Relaxed structures from a DFT study of a Si vacancy near the interface of Al2O3 on Si(001)

They can include metastable forms and reference structures, such as a clean host or a free molecule. Learned potentials proposed many of the starting structures, and made any amorphous part.

A periodic cell (Al54H4O93Si103, charge +1, net moment 1 μB), relaxed in r2SCAN:
254
Lattice="10.8885 0 0 0 10.8885 0 0.0498 0.3116 31.9149" pbc="T T T"
O 4.012 7.144 0.038
O 9.541 1.757 0.327
Si 7.971 2.123 0.357
Si 5.101 5.989 0.501
Si 5.952 10.365 0.461
Si 2.752 3.184 0.562
Si 7.78 8.825 0.609
Si 10.642 0.543 0.705
Si 0.299 4.977 0.735
Si 2.976 8.254 0.68
Si 1.509 1.637 1.821
Si 1.335 6.926 1.783
Si 6.825 7.037 1.784
Si 9.512 9.752 1.882
Si 6.633 1.317 1.969
Si 4.091 4.445 1.968
Si 4.264 9.666 1.986
Si 0.145 3.265 2.883
Si 0.029 8.345 3.148
Si 2.845 0.231 3.18
Si 5.438 2.963 3.203
Si 8.186 5.691 3.163
Si 8.244 0.253 3.317
Si 2.736 5.772 3.314
Si 5.594 8.352 3.351
Si 9.645 1.808 4.396
Si 6.86 4.321 4.526
Si 9.547 7.029 4.549
Si 1.415 9.756 4.487
Si 4.117 1.603 4.6
Si 1.39 4.351 4.574
Si 4.145 7.074 4.649
Si 6.908 9.755 4.68
Si 0.065 0.324 5.787
Si 2.741 2.965 5.933
Si 8.245 2.996 5.889
Si 0.03 5.693 5.935
Si 5.494 5.663 5.937
Si 2.757 8.444 5.941
Si 5.497 0.247 5.965
Si 8.255 8.388 5.994
Si 9.631 9.83 7.237
Si 1.398 1.583 7.28
Si 6.894 1.615 7.282
Si 4.128 4.312 7.285
Si 9.573 4.332 7.304
Si 6.861 7.016 7.314
Si 1.413 7.055 7.291
Si 4.125 9.769 7.317
Si 8.251 0.238 8.642
Si 5.503 2.969 8.636
Si 2.782 5.679 8.648
Si 0.07 8.45 8.628
Si 2.755 0.228 8.663
Si 0.035 2.939 8.653
Si 8.223 5.674 8.681
Si 5.491 8.387 8.665
Si 4.141 1.592 9.982
Si 1.415 4.304 9.994
Si 6.861 4.306 10.03
Si 4.146 7.012 10.041
Si 9.588 7.085 9.989
Si 6.888 9.749 10
Si 9.581 1.582 10.06
Si 1.41 9.754 10.053
Si 5.531 0.251 11.325
Si 2.765 2.919 11.348
Si 0.054 5.698 11.322
Si 0.042 0.205 11.442
Si 8.183 2.928 11.411
Si 5.546 5.676 11.414
Si 2.77 8.364 11.392
Si 8.228 8.392 11.402
Si 4.2 9.753 12.644
Si 4.179 4.236 12.672
Si 9.553 4.364 12.672
Si 6.838 1.547 12.809
Si 1.425 1.579 12.774
Si 1.394 6.993 12.753
Si 6.922 7.026 12.822
Si 9.541 9.739 12.826
Si 2.869 0.159 14.043
Si 10.857 3 14.018
Si 2.831 5.573 13.984
Si 10.892 8.324 14.149
Si 5.543 8.474 14.074
Si 8.159 0.2 14.243
Si 5.458 2.915 14.156
Si 8.283 5.625 14.209
Si 4.166 7.02 15.236
Si 1.458 4.229 15.339
Si 1.46 9.713 15.353
Si 9.511 1.707 15.483
Si 6.845 4.238 15.53
Si 4.115 1.517 15.557
Si 9.617 6.981 15.671
Si 6.791 9.723 15.691
Si 0.462 0.638 16.384
Si 2.155 2.314 16.553
Si 5.698 5.949 16.633
Si 2.689 8.168 16.613
Si 0.533 5.827 16.748
Si 7.973 2.752 17.035
Si 7.994 8.138 17.017
Si 5.616 0.455 17.08
O 1.584 7.044 17.131
O 6.861 6.954 17.261
O 6.99 1.403 17.492
H 0.144 0.361 17.816
H 4.902 5.411 17.755
O 3.617 8.721 17.801
O 2.14 2.363 18.217
O 0.456 5.044 18.185
O 8.535 8.774 18.392
O 8.323 3.345 18.471
O 5.231 0.365 18.715
Al 1.625 0.831 19.277
Al 1.038 3.607 19.262
O 1.484 10.011 19.271
Al 7.05 0.875 19.403
Al 3.757 8.239 19.456
O 8.807 0.594 19.607
O 2.482 4.637 19.623
O 5.457 7.585 19.615
Al 1.163 6.034 19.747
O 0.376 2.013 19.77
O 5.408 4.679 19.815
O 7.93 5.588 19.86
Al 8.667 9.625 19.95
O 2.263 7.45 19.981
Al 6.266 6.118 20.059
O 10.694 7.2 20.083
Al 7.665 3.748 20.152
O 6.602 2.276 20.317
O 6.923 10.157 20.321
Al 0.868 8.758 20.354
Al 4.484 11.074 20.415
O 2.939 1.032 20.461
O 0.231 4.679 20.548
Al 3.905 4.396 20.578
Al 9.838 1.55 20.682
Al 9.127 6.617 20.7
O 4.308 9.38 20.695
O 10.192 9.625 20.831
Al 6.051 8.696 20.971
O 8.087 8.092 21.087
O 9.084 3.101 21.171
O 4.16 3.001 21.62
O 6.139 6.562 21.809
O 5.253 0.698 21.944
Al 2.835 1.88 22.017
O 3.422 5.455 22.017
Al 5.871 2.468 22.081
O 6.951 4.019 22.074
Al 10.425 4.459 22.131
O 1.391 9.112 22.12
O 10.522 0.893 22.167
O 9.071 5.683 22.239
O 1.548 3.115 22.336
Al 10.676 9.96 22.558
O 6.245 9.094 22.744
Al 4.683 6.401 22.765
O 7.395 1.632 22.925
Al 8.203 8.383 22.912
Al 6.708 10.89 22.942
Al 8.347 3.089 22.987
Al 2.187 4.625 22.997
O 0.732 5.59 23.043
Al 7.228 5.531 23.125
O 2.1 0.872 23.23
O 9.994 8.22 23.181
O 4.004 7.884 23.277
O 8.389 10.154 23.302
Al 0.483 1.905 23.431
O 10.097 3.216 23.434
Al 2.436 8.657 23.422
O 5.29 2.697 23.97
O 5.499 5.506 24.007
Al 10.907 6.936 23.979
O 7.648 7.099 24.012
O 7.969 4.309 24.348
Al 4.974 9.133 24.276
O 10.888 10.547 24.331
O 2.971 4.067 24.456
O 5.77 10.765 24.521
O 1.483 7.751 24.635
O 3.209 9.749 24.602
Al 4.735 4.161 24.741
Al 9.222 10.346 24.864
Al 2.034 0.307 24.962
Al 4.999 1.341 25.024
O 0.954 1.987 25.237
O 10.268 6.114 25.397
O 3.355 1.439 25.524
Al 8.872 5.057 25.622
Al 7.377 7.625 25.705
O 5.67 8.224 25.684
Al 2.263 3.031 25.844
O 8.584 8.948 25.754
O 8.599 0.512 26.17
Al 1.931 8.275 26.297
O 5.799 1.921 26.52
O 4.502 4.346 26.522
O 7.75 6.062 26.54
O 1.501 10.067 26.482
O 1.773 4.819 26.565
O 9.876 4.26 26.901
O 3.403 7.298 26.868
Al 7.311 1.271 27.05
Al 0.277 5.636 26.992
Al 3.272 5.536 27.157
O 0.703 7.417 27.313
Al 5.123 8.016 27.442
Al 8.237 9.686 27.387
O 2.84 2.705 27.568
Al 4.681 2.802 27.626
O 7.249 8.238 27.72
Al 0.426 10.751 27.681
Al 9.662 2.897 27.914
O 7.948 2.591 27.995
O 9.944 9.656 28.034
O 10.672 1.466 28.135
O 7.043 10.845 28.181
Al 7.592 6.549 28.273
O 5.667 6.502 28.358
O 4.65 9.347 28.403
Al 10.582 8.054 28.64
O 4.464 1.285 28.806
Al 2.743 1.524 28.846
O 5.547 3.716 28.918
O 0.462 5.28 28.945
O 9.317 6.89 28.909
O 3.262 5.206 29.005
O 1.71 10.975 28.997
Al 5.449 10.689 29.081
Al 7.222 3.482 29.346
O 7.93 5.06 29.336
Al 4.995 5.325 29.447
O 9.912 3.306 29.655
Al 1.801 4.485 29.725
Al 9.712 5.276 29.794
Al 0.121 1.937 29.874
O 1.734 2.666 29.871
O 0.532 8.544 30.03
Al 1.297 9.979 30.427
O 5.696 10.833 30.817
O 7.378 2.725 30.885
O 0.191 0.51 31.006
O 5.52 5.508 31.07
H 8.241 8.792 31.131
H 3.689 2.99 31.396
O 10.082 5.413 31.545
O 2.51 9.715 31.585
O 1.694 4.593 31.655

A periodic cell (Al54H4O93Si103, charge +1, net moment 1 μB), relaxed in r2SCAN:
254
Lattice="10.8885 0 0 0 10.8885 0 0.0498 0.3116 31.9149" pbc="T T T"
O 1.553 4.293 0.018
O 4.075 7.094 0.116
Si 8.207 2.549 0.317
Si 0.476 5.434 0.41
Si 5.144 5.904 0.518
Si 6.008 10.409 0.474
Si 7.775 8.778 0.616
Si 10.669 0.522 0.69
Si 2.634 3.177 0.683
Si 3.082 8.257 0.702
Si 6.849 1.345 1.826
Si 6.905 6.931 1.788
Si 1.428 7.001 1.885
Si 9.502 9.747 1.871
Si 1.371 1.677 1.971
Si 4.145 4.347 1.983
Si 4.323 9.684 2.005
Si 2.831 0.215 3.222
Si 5.54 2.85 3.155
Si 10.822 3.13 3.242
Si 8.301 5.563 3.198
Si 0.024 8.366 3.179
Si 8.236 0.203 3.33
Si 2.756 5.652 3.335
Si 5.614 8.27 3.36
Si 6.904 4.219 4.536
Si 1.441 9.713 4.54
Si 4.172 1.562 4.597
Si 9.606 1.627 4.602
Si 9.593 6.975 4.574
Si 1.393 4.282 4.661
Si 4.154 6.992 4.66
Si 6.92 9.686 4.686
Si 0.089 0.202 5.914
Si 5.531 5.591 5.942
Si 5.512 0.182 5.984
Si 2.794 2.899 5.97
Si 8.223 2.913 5.989
Si 0.064 5.66 6.003
Si 8.265 8.324 6.012
Si 2.78 8.372 5.969
Si 1.433 1.529 7.325
Si 4.164 4.255 7.317
Si 9.585 4.28 7.343
Si 6.876 6.953 7.332
Si 4.139 9.712 7.339
Si 9.638 9.726 7.312
Si 6.874 1.542 7.351
Si 1.439 7.013 7.35
Si 2.776 0.168 8.705
Si 8.258 0.172 8.688
Si 0.057 2.89 8.686
Si 5.504 2.909 8.695
Si 2.811 5.624 8.681
Si 8.233 5.62 8.717
Si 5.506 8.332 8.686
Si 0.083 8.378 8.699
Si 4.143 1.538 10.031
Si 1.43 4.257 10.025
Si 9.594 7.022 10.04
Si 6.891 9.692 10.036
Si 9.594 1.532 10.086
Si 6.872 4.254 10.067
Si 4.163 6.966 10.071
Si 1.421 9.707 10.096
Si 5.541 0.2 11.362
Si 2.766 2.872 11.385
Si 8.198 2.88 11.441
Si 0.067 5.643 11.361
Si 5.558 5.632 11.445
Si 2.782 8.317 11.423
Si 8.233 8.344 11.438
Si 0.05 0.165 11.477
Si 4.181 4.197 12.695
Si 9.561 4.317 12.704
Si 4.204 9.71 12.676
Si 1.424 1.542 12.809
Si 6.848 1.504 12.837
Si 1.4 6.954 12.782
Si 6.925 6.986 12.855
Si 9.541 9.703 12.854
Si 2.838 5.537 14.01
Si 10.859 2.962 14.055
Si 5.546 8.438 14.104
Si 2.87 11.01 14.065
Si 5.463 2.879 14.171
Si 8.29 5.589 14.231
Si 10.892 8.291 14.17
Si 8.165 0.165 14.277
Si 4.162 6.99 15.263
Si 1.458 4.206 15.365
Si 1.451 9.687 15.373
Si 9.511 1.678 15.519
Si 6.841 4.212 15.539
Si 4.112 1.49 15.566
Si 9.612 6.957 15.691
Si 6.784 9.696 15.719
Si 0.468 0.618 16.413
Si 2.163 2.296 16.573
Si 5.698 5.92 16.65
Si 2.682 8.148 16.625
Si 0.528 5.812 16.762
Si 7.962 2.739 17.047
Si 7.986 8.114 17.037
Si 5.602 0.438 17.093
O 1.583 7.023 17.165
O 6.86 6.923 17.292
O 6.976 1.391 17.508
H 0.153 0.339 17.845
H 4.903 5.376 17.768
O 3.606 8.726 17.804
O 2.171 2.36 18.237
O 0.434 5.037 18.204
O 8.529 8.761 18.408
O 8.291 3.353 18.48
O 5.202 0.374 18.727
Al 1.617 0.844 19.288
Al 1.058 3.619 19.259
O 1.497 10.021 19.282
Al 7.033 0.89 19.406
Al 3.74 8.263 19.462
O 8.793 0.614 19.61
O 2.5 4.665 19.596
O 5.442 7.614 19.606
O 0.361 2.038 19.74
Al 1.163 6.048 19.745
O 5.431 4.69 19.823
O 7.924 5.618 19.857
Al 8.656 9.646 19.945
Al 6.263 6.154 20.039
O 2.255 7.468 20
Al 7.624 3.778 20.146
O 10.69 7.21 20.09
O 6.585 2.288 20.322
O 6.91 10.174 20.319
Al 0.861 8.774 20.358
Al 4.459 11.087 20.418
O 2.913 1.04 20.495
Al 3.912 4.422 20.567
O 0.274 4.681 20.572
Al 9.829 1.592 20.661
Al 9.113 6.651 20.695
O 4.294 9.393 20.709
O 10.182 9.64 20.824
Al 6.038 8.715 20.973
O 8.075 8.12 21.09
O 9.065 3.135 21.165
O 4.149 3.03 21.614
O 6.117 6.601 21.796
O 5.229 0.721 21.941
Al 2.845 1.893 22.045
O 3.412 5.486 22.004
O 10.554 0.928 22.125
Al 5.855 2.487 22.069
O 6.928 4.046 22.067
Al 10.402 4.477 22.125
O 1.385 9.171 22.119
O 9.061 5.711 22.229
O 1.552 3.114 22.362
Al 10.666 10.008 22.542
O 6.234 9.124 22.747
Al 4.66 6.449 22.755
O 7.365 1.664 22.93
Al 8.191 8.432 22.904
Al 6.679 10.921 22.946
Al 8.328 3.113 22.977
Al 2.163 4.655 22.967
O 0.709 5.614 23.039
Al 7.216 5.565 23.106
O 9.983 8.276 23.178
O 2.149 0.9 23.3
O 3.985 7.939 23.277
O 8.363 10.199 23.313
Al 0.47 1.91 23.446
O 10.08 3.225 23.428
Al 2.418 8.719 23.427
O 5.236 2.701 23.962
O 5.476 5.544 23.996
Al 10.891 6.977 23.957
O 7.648 7.131 23.983
O 7.949 4.337 24.323
Al 4.965 9.157 24.288
O 10.856 10.654 24.301
O 2.939 4.149 24.455
O 5.713 10.801 24.512
O 1.458 7.797 24.607
Al 4.718 4.183 24.701
O 3.167 9.744 24.709
Al 9.209 10.393 24.872
Al 2.014 0.376 25.035
Al 4.982 1.376 25.061
O 0.964 2.054 25.257
O 10.256 6.146 25.375
Al 8.87 5.052 25.601
O 3.353 1.525 25.657
Al 7.396 7.652 25.672
O 5.704 8.269 25.664
Al 2.281 3.096 25.833
O 8.589 8.981 25.76
O 8.593 0.547 26.186
Al 1.965 8.404 26.234
O 5.801 1.935 26.539
O 4.47 4.306 26.478
O 7.739 6.081 26.49
O 1.421 10.177 26.48
O 1.821 4.849 26.671
O 9.896 4.228 26.82
O 3.444 7.406 26.77
Al 0.256 5.729 26.948
Al 7.321 1.314 27.085
Al 3.401 5.672 27.069
O 0.757 7.499 27.247
Al 5.172 8.089 27.429
Al 8.228 9.716 27.401
O 2.715 2.82 27.708
Al 4.678 2.805 27.652
O 7.226 8.266 27.72
Al 0.389 10.816 27.766
Al 9.655 2.929 27.93
O 7.936 2.656 27.992
O 9.926 9.685 28.048
Al 7.584 6.565 28.218
O 7.037 10.878 28.198
O 10.607 1.49 28.315
O 5.629 6.51 28.273
O 4.657 9.4 28.388
Al 10.618 8.091 28.58
O 9.373 6.883 28.699
O 4.398 1.317 28.791
Al 1.87 4.182 28.757
O 0.467 5.242 28.758
O 3.299 5.243 28.848
O 5.556 3.737 28.899
Al 2.67 1.508 28.959
O 1.758 10.902 28.977
Al 5.439 10.732 29.106
O 7.903 5.155 29.326
Al 7.241 3.54 29.386
Al 4.982 5.345 29.409
O 9.833 3.461 29.635
Al 9.748 5.335 29.665
O 1.611 2.704 29.863
O 0.533 8.516 30.012
Al 10.829 2.067 30.146
Al 1.356 9.924 30.423
O 5.686 10.855 30.832
O 7.402 2.729 30.882
O 5.51 5.498 31.032
O 0.367 0.449 31.055
H 8.268 8.742 31.146
O 10.186 5.779 31.346
H 3.459 2.854 31.5
O 2.613 9.615 31.519
O 9.773 2.066 31.883

A periodic cell (Al54H4O93Si103, charge +2), relaxed in r2SCAN:
254
Lattice="10.8885 0 0 0 10.8885 0 0.0498 0.3116 31.9149" pbc="T T T"
O 3.938 7.022 0.099
O 1.161 4.022 0.295
Si 8.519 2.777 0.412
Si 5.071 5.902 0.493
Si 6.046 10.518 0.47
Si 7.779 8.852 0.627
Si 10.706 0.471 0.657
Si 2.53 3.132 0.691
O 9.37 4.183 0.726
Si 2.91 8.105 0.778
Si 10.88 4.536 1.371
Si 6.8 7.029 1.739
Si 6.998 1.513 1.794
Si 4.087 4.337 1.949
Si 1.199 6.755 1.902
Si 9.525 9.751 1.897
Si 1.53 1.455 1.957
Si 4.313 9.618 1.952
Si 5.538 2.882 3.119
Si 0.05 8.346 3.193
Si 2.916 0.104 3.266
Si 8.261 0.248 3.319
Si 0.24 2.998 3.25
Si 2.757 5.671 3.348
Si 7.975 5.9 3.391
Si 5.601 8.321 3.397
Si 4.214 1.556 4.588
Si 9.643 1.668 4.572
Si 6.847 4.24 4.562
Si 9.603 7.038 4.622
Si 1.451 9.692 4.573
Si 1.513 4.269 4.732
Si 4.153 7.012 4.674
Si 6.948 9.731 4.688
Si 0.113 0.24 5.906
Si 5.542 0.206 5.998
Si 2.869 2.883 6.02
Si 8.258 2.958 5.969
Si 0.076 5.639 5.996
Si 5.515 5.636 5.992
Si 2.787 8.375 6.003
Si 8.264 8.379 6.059
Si 1.463 1.535 7.343
Si 6.914 1.572 7.345
Si 4.161 9.728 7.349
Si 9.671 9.771 7.326
Si 4.197 4.261 7.366
Si 9.602 4.297 7.358
Si 1.446 7.005 7.359
Si 6.889 6.984 7.362
Si 2.801 0.179 8.723
Si 8.282 0.204 8.7
Si 0.081 2.903 8.694
Si 5.553 2.927 8.718
Si 2.821 5.632 8.703
Si 8.256 5.644 8.731
Si 0.106 8.397 8.702
Si 5.518 8.359 8.712
Si 4.17 1.558 10.04
Si 1.443 4.271 10.043
Si 9.614 7.05 10.049
Si 6.912 9.722 10.047
Si 9.62 1.556 10.101
Si 6.904 4.278 10.088
Si 4.175 6.984 10.085
Si 1.445 9.72 10.108
Si 5.562 0.226 11.377
Si 2.789 2.89 11.395
Si 0.085 5.669 11.37
Si 2.801 8.336 11.441
Si 8.252 8.37 11.447
Si 0.074 0.182 11.485
Si 8.226 2.904 11.459
Si 5.577 5.654 11.455
Si 4.2 4.221 12.704
Si 9.583 4.345 12.717
Si 4.223 9.734 12.687
Si 6.869 1.53 12.849
Si 1.446 1.561 12.818
Si 1.417 6.976 12.796
Si 6.941 7.012 12.862
Si 9.56 9.727 12.861
Si 2.86 5.563 14.021
Si 2.888 0.143 14.078
Si 10.883 2.988 14.061
Si 5.564 8.463 14.114
Si 5.481 2.905 14.18
Si 8.307 5.616 14.239
Si 10.907 8.315 14.179
Si 8.187 0.189 14.285
Si 4.178 7.022 15.276
Si 1.479 4.233 15.37
Si 1.464 9.71 15.382
Si 9.53 1.706 15.523
Si 6.856 4.242 15.545
Si 4.129 1.517 15.574
Si 9.625 6.985 15.699
Si 6.804 9.72 15.724
Si 0.487 0.646 16.417
Si 2.178 2.325 16.578
Si 2.69 8.174 16.639
Si 5.715 5.95 16.657
Si 0.541 5.838 16.762
Si 7.979 2.767 17.045
Si 8.002 8.14 17.049
Si 5.622 0.461 17.09
O 1.597 7.044 17.186
O 6.875 6.949 17.313
O 6.996 1.415 17.508
H 4.915 5.404 17.771
O 3.598 8.766 17.824
H 0.174 0.383 17.853
O 2.165 2.389 18.244
O 0.434 5.063 18.202
O 8.542 8.791 18.423
O 8.303 3.379 18.481
O 5.227 0.393 18.727
Al 1.616 0.872 19.289
Al 1.064 3.649 19.259
O 1.465 10.053 19.311
Al 7.051 0.92 19.398
Al 3.74 8.292 19.475
O 8.812 0.643 19.616
O 2.51 4.699 19.585
O 5.446 7.644 19.61
Al 1.172 6.087 19.727
O 0.376 2.068 19.776
O 5.455 4.709 19.817
O 7.936 5.649 19.856
Al 6.273 6.183 20.021
O 2.257 7.504 20.027
Al 8.672 9.684 19.953
Al 7.626 3.808 20.133
O 10.695 7.253 20.089
O 6.593 2.312 20.317
O 6.926 10.215 20.34
Al 4.475 0.225 20.408
Al 0.852 8.808 20.388
O 2.927 1.058 20.484
Al 3.927 4.443 20.544
O 0.284 4.724 20.563
Al 9.837 1.617 20.681
Al 9.119 6.689 20.681
O 4.305 9.424 20.717
O 10.168 9.672 20.89
Al 6.049 8.748 20.967
O 8.086 8.157 21.089
O 9.076 3.173 21.163
O 4.152 3.057 21.608
O 6.134 6.624 21.788
O 5.222 0.752 21.946
Al 2.855 1.902 22.037
O 3.431 5.52 21.978
Al 5.862 2.513 22.052
O 6.934 4.075 22.054
Al 10.399 4.511 22.101
O 10.525 0.964 22.18
O 9.077 5.763 22.229
O 1.376 9.196 22.156
O 1.559 3.132 22.333
Al 10.668 10.047 22.606
Al 4.676 6.468 22.742
O 6.252 9.158 22.743
O 7.383 1.684 22.906
Al 2.19 4.671 22.929
Al 8.219 8.506 22.883
Al 6.678 10.952 22.94
Al 8.33 3.143 22.963
O 0.728 5.623 23.026
Al 7.235 5.605 23.074
O 9.989 8.3 23.239
O 2.126 0.913 23.292
O 4.001 7.962 23.272
Al 0.48 2.002 23.423
O 10.079 3.29 23.424
Al 2.41 8.687 23.43
O 8.36 10.244 23.416
O 5.274 2.709 23.949
Al 10.885 6.954 23.946
O 7.664 7.203 23.939
O 5.496 5.585 24.002
O 7.946 4.38 24.295
Al 4.957 9.176 24.287
O 3.001 4.128 24.38
O 10.848 10.672 24.385
O 5.693 10.814 24.502
O 1.457 7.753 24.616
Al 4.763 4.192 24.681
O 3.122 9.694 24.765
Al 1.918 0.404 25.027
Al 4.935 1.385 25.019
Al 9.179 10.569 24.98
O 0.949 2.144 25.23
O 10.324 6.03 25.408
O 3.312 1.509 25.607
Al 8.845 5.031 25.614
Al 7.355 7.726 25.57
O 5.691 8.323 25.698
Al 2.333 3.126 25.779
O 8.392 9.197 25.903
O 8.74 1.01 26.192
Al 2.067 8.48 26.174
O 7.697 6.168 26.362
O 5.74 1.867 26.525
O 4.524 4.216 26.467
O 1.417 10.189 26.488
O 2.006 4.91 26.554
O 3.46 7.411 26.746
Al 0.569 5.892 26.802
O 9.489 4.058 26.956
Al 7.206 1.177 27.064
Al 3.614 5.677 27.134
O 0.842 7.59 27.246
Al 5.106 8.058 27.448
Al 9.445 2.415 27.629
Al 4.651 2.737 27.662
O 2.687 2.771 27.664
Al 8.141 9.465 27.66
Al 0.393 10.604 27.835
O 7.07 8.13 27.949
O 5.41 6.314 28.087
Al 7.457 6.435 28.097
O 9.868 9.523 28.116
O 6.951 10.701 28.112
O 7.777 2.311 28.235
O 10.612 1.27 28.286
O 0.468 5.145 28.489
O 9.35 6.702 28.455
O 4.582 9.295 28.498
Al 10.602 7.915 28.603
O 4.332 1.219 28.741
Al 1.859 4.085 28.706
Al 9.595 4.9 28.719
Al 2.602 1.407 28.895
O 3.251 5.16 28.884
O 5.475 3.608 29.008
O 7.788 4.99 29.026
O 1.768 10.748 29.015
Al 5.368 10.664 29.127
O 9.784 3.277 29.406
Al 4.927 5.245 29.442
Al 7.187 3.415 29.468
O 1.564 2.619 29.797
O 0.469 8.392 30.036
Al 10.785 1.984 30.052
Al 1.289 9.805 30.464
O 5.749 10.95 30.808
O 0.301 0.36 31.006
O 5.561 5.607 30.982
O 7.54 3.179 31.122
H 8.255 8.772 31.162
H 3.311 3.043 31.378
O 2.455 9.54 31.66
O 9.86 2.063 31.854
